DFT results

1. F-covered Rh(111) at a coverage of 24.1 F atoms/nm², starting from the clean surface, 0.75 nm² supercell: r2SCAN+rVV10 (remark: a rebuilt layer, which a real surface needn't reach; from a provisional projection; r2SCAN+rVV10's magnetism here may be an artefact) average F–Rh ICOHP of added F bonded to 2 Rh -2.58 eV, mean BO(F–Rh) by ICOBI, added F bonded to 2 Rh 0.35